DFT results

W2MoS6 (space group P-6m2); r2SCAN+rVV10; m_h (∥ ab): 0.77 m₀; c-axis hole effective mass: 0.78 m₀
BaYCuS3 (space group Cmcm); DFT (r2SCAN); m_h* (∥ a): 0.56 m₀; c-axis hole effective mass: 1.5 m₀; hole effective mass along [010]: 2.3 m₀
CsSrPdF6 (space group Imma); DFT (r2SCAN); hole effective mass along [010]: 1.0 m₀
C2H10As2N2O4 (space group C2/c); r2SCAN+rVV10; hole effective mass along [010]: 1.4 m₀; hole effective mass along a*: 1.9 m₀; c-axis hole effective mass: 14 m₀